Computed values

With SCAN, we obtain for Sn4Pd5Ag3Zr4 [P-43m] (remark: doubtful: it includes the strain energy of another functional's geometry) an E_form of -0.56 eV/atom.
With DFT-PBEsol, we obtain for Fe substituting for Pt (site 1 of 3) in Pt3Si [C2/m] (16.7% Fe) an electronic density of states near the Fermi level (within about 0.4 eV) of 0.576 states/eV per atom, an electron spin polarization in an energy window around E_F of -39.08 %, a M_tot per cell of 2.137 μB and a largest on-site spin moment of 2.082 μB.
Calculations on a neutral He interstitial in TiAl3 [P63/mmc] (48-atom cell) with DFT-PBEsol yield an electronic density of states near the Fermi level (within about 0.4 eV) of 0.555 states/eV per atom.
With DFT (r2SCAN), we obtain for Mg2SiTe4 [I-42m] a length of lattice vector a of 6.635 Å and a cell parameter along the c axis of 11.04 Å.
With hybrid DFT (HSE06), we obtain for Pt2MoSi2Ge (010) [Pmc21] (film thickness 9.3 Å) (remark: doubtful: it includes the strain energy of another functional's geometry) a surface energy per unit area of 2.71 J/m^2.
Calculations on Ni5Si (010) [Cmmm] (film thickness 20.4 Å) with AM05 yield an electronic density of states near the Fermi level (within about 0.2 eV) of 1.238 states/eV per atom, an electron spin polarization in an energy window around E_F of -17.54 % and a largest on-site spin moment of 0.204 μB.
With GW (G₀W₀@HSE06), we obtain for Mg6Ca3Sb2PAs3 [P31m] a computed electronic band gap of 2.03 eV.
With HISS+SOC, we obtain for ZnHg2CdS4 (100) [I-42m] (film thickness 5.7 Å) an EA of 4.70 eV.
With r2SCAN+rVV10, we obtain for Cu2PdY3 [P4/mmm] an electronic density of states near the Fermi level (within about 0.2 eV) of 0.685 states/eV per atom.
With rVV10, we obtain for Sn5ZnMg2O8 [Pmm2] a directionally averaged hole effective mass (harmonic mean) of 1.664 mₑ and a mixing energy relative to Mg3Sn5O8 and Zn3Sn5O8 in the P4mm structure of 1.975 meV per atom.
With DFT-PBEsol, we obtain for Ti2NbAl3 [Cmmm] an electronic density of states near the Fermi level (within about 0.4 eV) of 0.698 states/eV per atom.
With DFT (r2SCAN), we obtain for Cs4AsI [R-3m] a length of lattice vector a of 6.381 Å and a cell parameter along the c axis of 30.10 Å.
Calculations on SrGeF6 (001) [Fm-3m] (film thickness 12.6 Å) with N12 (remark: doubtful: it includes the strain energy of another functional's geometry) yield a surface energy per unit area of 0.28 J/m^2.
Calculations on Al2GaB3N6 [P31m] with PET-MAD-S 1.6 (machine-learned potential) yield an average volume per atom of 8.3 Å³ per atom.
With DFT-PBEsol, we obtain for substitutional rhodium on the silicon site in zircon (ZrSiO4) (x_Rh = 25%) a M_tot per cell of 1 μB and a largest on-site spin moment of 0.468 μB.
Calculations on TbBa2SbO6 [Fm-3m] with PBEsol+SOC (remark: doubtful) yield a largest on-site spin moment of 5.724 μB and a max. abs. orbital moment on a single atom of 1.170 μB.
Calculations on Mn substituting for Rh in Ba6RhPd2Au [R3] (1 in 4) with DFT (r2SCAN) yield a substitutional energy of 1.65 eV.
Calculations on the (100) surface of Cd2ZnSeTe2 [Cmc21] (6.6 Å film) with rMS-RPBEl yield a computed electronic band gap of 1.96 eV.
With DFT (r2SCAN), we obtain for In3La5 (101) [I4/mcm] (film thickness 13.8 Å) an electronic density of states near the Fermi level (within about 0.2 eV) of 1.018 states/eV per atom.
With DFT-PBEsol, we obtain for Al2Sc3As3Se3 [Pmm2] an average volume per atom of 27.3 Å³ per atom.
With DFT-PBEsol, we obtain for BiIn5 (10-10) [R32] (film thickness 9.9 Å) (remark: doubtful: the cells may differ in a second way, such as a distortion that only some of them made, so their differences needn't come from the stated change) a surface energy per unit area of 0.42 J/m^2.
Calculations on Ge substituting for Al (4-fold site) in CaAgAl6 [P4/mmm] (1 in 24) with DFT-PBEsol yield an electronic density of states near the Fermi level (within about 0.4 eV) of 0.278 states/eV per atom.
With TM, we obtain for substitutional nickel on the platinum site (next to 6 Pt and 6 Rh) in Pt7Rh2 [P-31m] (substituted fraction x = 1/21) (remark: doubtful) an electronic density of states near the Fermi level (within about 0.4 eV) of 1.619 states/eV per atom and a M_tot per cell of 0.011 μB.
With DFT-PBEsol, we obtain for Ga2Cu2ScMg [P-3m1] a stiffness matrix element C33 of 126.7 GPa, a stiffness matrix element C44 of 36.79 GPa, an isotropic Poisson ratio (VRH) of 0.247, a longitudinal wave velocity of the polycrystalline aggregate of 5.094 km/s, a S-wave velocity of the polycrystalline material of 2.951 km/s and a θ_D^el of 389.4 K.
With HISS, we obtain for RuH [Fm-3m] an electronic density of states near the Fermi level (within about 0.2 eV) of 0.406 states/eV per atom and a Fermi velocity averaged over the Fermi surface of 7.921 10⁵ m/s.
With DFT-PBEsol, we obtain for the (100) surface of IrCoNi2Al4 [I4mm] (6.0 Å film) a vacuum work function of 4.95 eV.
With DFT-PBEsol, we obtain for Au3Pd22Cu2Y9 [P1] (middle dopant pair) (remark: doubtful: the reference from which the result counts may be unsound) an energy of the pair relative to the two isolated defects of 0.025 eV.
With SCAN, we obtain for Zn4In2Ca [I4/mmm] a computed electronic band gap of 0.00 eV.
Calculations on Hf substituting for W in NbWCr2 [P4/mmm] (1 in 8) with DFT-PBEsol yield a substitutional energy of 0.34 eV.
Calculations on GaNiSc2 (110) [P4/mmm] (film thickness 9.1 Å) with DFT (LDA) yield a vacuum work function of 3.94 eV.
With GFN1-xTB (tight binding), we obtain for Bi2Te2Se [C2/m] an average volume per atom of 28.4 Å³ per atom.
With DFT (r2SCAN), we obtain for substitutional molybdenum on the tantalum site in BiTa3K4O12 [Im-3m] (substituted fraction x = 1/6) (remark: doubtful) a substitutional energy of 3.61 eV.